DFT results

Within r²SCAN with HSE06's shift, As43S57 glass (remark: a learned potential made the glass; this method failed a lab check: Tauc gap, between like materials) is found to have a calculated optical gap E_opt from Tauc extrapolation of 2.057 eV. 45.1HfO2–18.3Ta2O5–32.9SiO2–3.7Nb2O5 glass (mol%) was studied in r²SCAN with HSE06's shift (remark: a learned potential made the glass), where its calculated optical gap E_opt from Tauc extrapolation equals 4.743 eV and its RI at 633 nm equals 1.944.